Calculated properties

interstitial O near the interface of SiO2 on the polar faces of 4H-SiC, 7.2 Å into the 4H-SiC from interface 1 (4H-SiC Si face (0001) against SiO2), q=+2 bonding 1 C + 2 Si, q=-2 bonding 4 Si
functional: TASK
remark: one site in one model; a metastable level in HSE06; the same calculation in HSE06 missed its lab check
trap energy ET − EV for the -1/-2 transition, with EV of 4H-SiC: 0.59 eV